DFT results

Mn2CrNb3Ge3 [Amm2] by LDA => calculated density 8.75 g/cm3, formation energy with respect to competing phases 24 meV per atom, electronic density of states at the Fermi level N(E_F) 0.52 per eV per atom